DFT results

compound & space group & functional & result \\
\hline
AsP & P2$_1$/m & r2SCAN+rVV10 & average Bader charge of As 0.08 e; average Bader charge of P -0.08 e \\
Sc$_5$Pd$_6$Cu & Immm & r2SCAN meta-GGA & cell volume per atom 17.0 Å³ per atom \\